Simulation summary

| crystal | symmetry | system | method | remark | result |
|---|---|---|---|---|---|
| HF/HCl-driven aqueous cleavage of the Si-O bond in the SiO_xN_y model cluster Si(NH$_{2}$)$_{3}$-OSiH$_{3}$ | - | 1 M pre-complexed etchant, +3 explicit H2O, associative route | r²SCAN-D4/SMD//B3LYP-D4 | this method missed its lab check; the change with temperature is unreliable; probably overstates the barrier, as another protonated group would leave first | log10 of the Eyring rate per bond in s⁻¹ (80 °C, 1 mol/L of preassociated etchant) -1.8 |
| wurtzite AlN | P6$_{3}$mc | Li-for-Al substitution complexed with a Sc-for-Al substitution (LiAl–ScAl), charge +1, spin 3/2, about Cs symmetry, nucleus: Li with 4 N at 1.99 to 2.11 Å, part of the defect, 2.11 Å from the atom with the most spin | DD-PBE0 on HSE06 geometries | - | isotropic ⁷Li hyperfine coupling a -0.43 MHz; axial ⁷Li hyperfine coupling b (A∥ = a + 2b) -1.23 MHz; quadrupole coupling eQVzz/h of ⁷Li 0.14 MHz; net spin on the atom (in its Voronoi cell) 0.122 electrons |
| wurtzite GaN | P6$_{3}$mc | Hg-for-Ga substitution (HgGa), charge 0, spin 1/2, about Cs symmetry, nucleus: Ga with 4 N at 1.92 to 1.96 Å, 5.18 Å from the atom with the most spin, mean of 2 alike | DD-PBE0 on HSE06 geometries | - | quadrupole coupling eQVzz/h of ⁶⁹Ga -6.84 MHz; net spin on the atom (in its Voronoi cell) 0.004 electrons |
| carbon interstitial (C_i) in the vicinity of the Al$_{2}$O$_{3}$–4H-SiC(0001) interface | - | 1.7 Å into amorphous Al$_{2}$O$_{3}$ from interface 2 (C face, (000-1), of 4H-SiC), bonded to 1 Al + 2 O at charge 0 and to 2 Al + 1 O at charge -4 | TASK | one site in one model; includes a wider rearrangement of the stack; involves a charge that breaks a bond of the interface's own; the defect moves or rebonds away from this site; not converged with the cell's size; the same calculation in HSE06 missed its lab check | effective correlation energy U (charge -3) -0.34 eV |
| amorphous indium gallium zinc oxide with an atomic ratio of In:Ga:Zn = 3:1:2 | - | H atom (of a hydroxyl; nearest O at 0.973 and 2.02 Å; its O has Ga at 1.83 Å (which has 4 O), In at 2.19 Å (6 O)) at interstitial H (charge -1; as a hydroxyl; nearest metals Ga at 2.3 Å, In at 2.6 Å, In at 2.8 Å, In at 2.8 Å and Ga at 3.0 Å) | HSE06 on r²SCAN geometries | such values missed their lab check, which had only other elements; a learned potential made the glass; it may ionize in a larger cell; metals trap two of the electrons, and in HSE06 such forms are almost never as stable as charge +1 | quadrupole coupling C_Q of ²H 0.266 MHz; field-gradient asymmetry η 0.06 |
| gas-phase dissociation Ni(CO)2(NCMe) → Ni(CO)(NCMe) + CO | - | NCMe: acetonitrile | PBE0-D3(BJ)//ωB97X-D3(BJ) | not checked against measurements | bond dissociation energy at 0 K 1.30 eV |
| alpha-quartz SiO$_{2}$ | P3$_{2}$21 | Al-for-Si substitution complexed with a Mg-for-Si substitution (AlSi–MgSi), ground-state configuration in each charge state | DFT-r2SCAN | depends on the cell's size; not checked against measurements | lowest principal value of the elastic dipole (positive if it expands the crystal) (charge -1, Fermi level at the valence band top) -11.2 eV; middle principal value of the elastic dipole (positive if it expands the crystal) (charge -1, Fermi level at the valence band top) 11.2 eV; highest principal value of the elastic dipole (positive if it expands the crystal) (charge -1, Fermi level at the valence band top) 16.3 eV |
| substitutional Si at the B site with an adjacent H adatom in a freestanding h-BN monolayer | - | - | rev-vdW-DF2 | depends on the cell's size; not checked against measurements | formation energy when neutral (from diamond-structure Si, H2 gas and α-B) 1.30 eV |
| hexagonal V$_{2}$AlC | P6$_{3}$/mmc | brittle cleavage parallel to the (0001) crystallographic plane, MAX phase, V/Al cleavage between layers spaced 2.15 Å apart | DFT-r2SCAN | r2SCAN probably overstates the clean faces' magnetism | traction (at a rigid opening of 0.15 Å) 14.8 GPa; traction (at a rigid opening of 0.3 Å) 24.1 GPa; traction (at a rigid opening of 0.45 Å) 29.2 GPa; traction (at a rigid opening of 0.6 Å) 31.4 GPa; traction (at a rigid opening of 0.69 Å) 31.7 GPa; traction (at a rigid opening of 0.8 Å) 31.3 GPa |
| polar orthorhombic (Pca21) HfO$_{2}$ with Gd on 6.25% of the cation sites and compensating vacancies on 1.56% of the O sites | - | (001) thin film, in-plane biaxial strain -3%, one Hf$_{30}$Gd$_{2}$O$_{63}$ quasirandom supercell, homogeneous ferroelectric switching with the path passing through the tetragonal polymorph | DFT (LDA) | not checked against measurements | switching barrier 59.9 meV per formula unit; energy of the reversed state relative to the start, with the dopants left in place 27.0 meV per formula unit; spontaneous polarization (half the charge switched along c) 58.4 μC/cm² |
| amorphous Na2Si2O5 | - | reaction Na-O + H2 → Na-H + H-O of one molecule with one Na-O bond, at one 2.24 Å bond picked as typical, with the attacked Na bonded to 5 O, and the leaving O to 1 Si and 3 Na at angles of 86°, 116° and 120° to the bond | PBE0-D3(BJ) on r²SCAN+rVV10 geometries | barely checked against measurements; a learned potential made the glass; other bonds change too; probably about 0.2 eV too low, to judge by coupled cluster on molecules; the search is unsure in glasses with a metal; the attacked bond doesn't fully break; includes a lasting rearrangement of the glass | transition-state energy (relative to the free gas and the empty glass) 1.59 eV |
| hexagonal La$_{2}$O$_{3}$ | - | Ge-for-La substitution complexed with a Ge-for-La substitution (GeLa–GeLa), charge -1, spin 1/2, about C1 symmetry, nucleus: O with 1 Ge at 1.82 Å and 3 La at 2.51 to 2.74 Å, 1.82 Å from the atom with the most spin | PBEsol on HSE06 geometries | this charge is never the stable one | isotropic ¹⁷O hyperfine coupling a -48.3 MHz; axial ¹⁷O hyperfine coupling b (A∥ = a + 2b) -16.9 MHz; quadrupole coupling eQVzz/h of ¹⁷O -4.97 MHz; net spin on the atom (in its Voronoi cell) 0.109 electrons |
| reactant complex of the gas-phase protolysis MoH2(EtCp)2 + HCOOH → MoH(EtCp)2(HCOO) + H2 | - | singlet state | r²SCAN-D4//ωB97X-D3(BJ) | not checked against measurements | enthalpy at 298 K relative to the separated reactants -40.3 kJ/mol |
| polar orthorhombic (Pca21) Hf0.5Zr0.5O2 with Ba on 3.12% of the cation sites and compensating vacancies on 1.56% of the O sites | - | (111) film at +1% biaxial strain, one quasi-random Zr16Hf15BaO63 cell, uniform polarization reversal with the polar and spacer layers swapping roles | r²SCAN+rVV10 | - | mean travel of the anions relative to the cations 0.525 Å; effective charge of an anion over its travel -1.95 e |
| CF$_{2}$ on the bare surface of amorphous HfO$_{2}$ | - | associative (non-dissociative) adsorption at 0.84 nm⁻² | HSE06-D3//r²SCAN+rVV10 | not checked against measurements; one small patch, and a learned potential made the glass; at best metastable, as a reacted form is lower in r2SCAN+rVV10 | adsorption energy (negative if bound) -2.23 eV |
| cubic BAs | F-43m | [111] tensile test at a constant confining pressure of 4 GPa, other stresses relaxed, stress and strain measured from the hydrostatically compressed state | DFT-r2SCAN | - | volume change (at 1% tensile strain) 0.8 %; volume change (at 2.5% tensile strain) 2.0 %; volume change (at 5% tensile strain) 4.1 %; volume change (at 7.5% tensile strain) 6.2 %; volume change (at 10% tensile strain) 8.4 %; volume change (at 12.5% tensile strain) 10.7 % |